First-principles data

PBEsol+DMFT predicts that RuPb₂ in P4/mmm has a maximum long-time d-shell magnetic moment in the paramagnetic phase of 0.153 μB, a max. instantaneous d moment of 1.490 μB and a ratio of the quasiparticle effective mass to the band mass of 1.125.